{"compound": "AlSb", "system": "substitutional strontium on the aluminum site", "method": "r2SCAN+rVV10", "minimum Sr–Sb interatomic distance in charge state +1 [Å]": 3.12, "displacement of Sr from the lattice site in charge state +1 [Å]": 1.37, "minimum Sr–Sb interatomic distance in charge state 0 [Å]": 3.03, "displacement of Sr from the lattice site in charge state 0 [Å]": 1.19, "minimum Sr–Sb interatomic distance in charge state -1 [Å]": 3.05, "displacement of Sr from the lattice site in charge state -1 [Å]": 1.13}